At the HSE12s level, a neutral La interstitial (La_i) in La2H2Cl3I (space group P3m1) (32-atom cell) (remark: doubtful: the cells may differ in a second way, such as a distortion that only some of them made, so their differences needn't come from the stated change) shows a calculated max. energy gap near EF of 3.592 eV. According to vdW-DF-cx, a Nb atom occupying an Au lattice site (Nb_Au) (next to 10 Au and 2 Sn) in Au5Sn (space group R32) (1 in 20) (remark: doubtful: it includes the strain energy of another functional's geometry) has a ΔE_sub of 0.27 eV.